trigonal Cr6N (P-31m), with the lattice vectors of Cr6O | BLYP | density of states within about 0.2 eV of the Fermi energy: 1.252 states/eV per atom
Ti3AsN (P63/mmc) | DFT (PBEsol) | density of states within about 0.2 eV of the Fermi energy: 1.083 states/eV per atom
cubic AuPtCa2 (Fm-3m) | HSE12s | density of states within about 0.2 eV of the Fermi energy: 0.346 states/eV per atom | average Fermi velocity: 8.982 10⁵ m/s
rhombohedral Sn4CuPd2 (R-3m) | DFT-LDA | density of states within about 0.2 eV of the Fermi energy: 0.360 states/eV per atom
orthorhombic MoTiGe2 (Imm2) | WC | density of states within about 0.2 eV of the Fermi energy: 0.722 states/eV per atom | average Fermi velocity: 3.740 10⁵ m/s
rhombohedral CdNi2Ba (R-3m) | DFT-LDA | density of states within about 0.2 eV of the Fermi energy: 0.620 states/eV per atom | average Fermi velocity: 4.789 10⁵ m/s
tetragonal RhCoBaGe2 (I-4m2) | hybrid DFT (HSE06) | density of states within about 0.2 eV of the Fermi energy: 0.206 states/eV per atom
orthorhombic Rh5Mo3 (Amm2) | rVV10 (remark: doubtful: the average over energy may be far from the value at the Fermi level itself, and can even change the other way) | density of states within about 0.2 eV of the Fermi energy: 0.909 states/eV per atom